When a free-standing (110) film of 4 cation layers cut from α-PbO2-type (Pbcn) GeO2 (indexed on a 4.3 × 5.3 × 4.8 Å cell, with 3 H2O taken up on each face per 33 Å² cell) is calculated with r2SCAN+rVV10 (remark: not checked against measurements), the percentage change from bulk in the separation of cation layers 1 and 2 (labelled from the surface inwards, mean of upper and lower faces) is 0.1 % and the percentage change from bulk in the separation of cation layers 2 and 3 (labelled from the surface inwards, mean of upper and lower faces) is -0.1 %.
We ran r2SCAN+rVV10 on a free-standing (0001) film of 4 cation layers cut from hexagonal (P-3m1) La2O3 (indexed on a 3.9 × 3.9 × 6.1 Å cell, 2×2 cell, with 1 × (O replaced by 2 Cl) on each face per 53 Å² cell) (remark: not checked against measurements; the film left that phase as it relaxed, and what it became depends on the search) and found that its percentage change from bulk in the separation of cation layers 1 and 2 (labelled from the surface inwards, mean of upper and lower faces) is -1.2 % and its percentage change from bulk in the separation of cation layers 2 and 3 (labelled from the surface inwards, mean of upper and lower faces) is 5.0 %.
When a freestanding (011)-oriented monoclinic Hf0.5Zr0.5O2 (P21/c) thin film with a thickness of 8 cation layers (Hf and Zr in alternate planes, with 1 HCl taken up on each face per 38 Å² cell) is calculated with r2SCAN+rVV10 (remark: not checked against measurements; sensitive to the arrangement of H), the interlayer relaxation between cation layers 1 and 2 relative to the bulk (numbered from the surface with the higher vacuum level) is -8.0 %, the interlayer relaxation between cation layers 2 and 3 relative to the bulk (numbered from the surface with the higher vacuum level) is 2.8 %, the interlayer relaxation between cation layers 3 and 4 relative to the bulk (numbered from the surface with the higher vacuum level) is -1.2 %, the interlayer relaxation between cation layers 4 and 5 relative to the bulk (numbered from the surface with the higher vacuum level) is 1.0 %, the interlayer relaxation between cation layers 5 and 6 relative to the bulk (numbered from the surface with the higher vacuum level) is -1.1 % and the interlayer relaxation between cation layers 6 and 7 relative to the bulk (numbered from the surface with the higher vacuum level) is 2.7 %.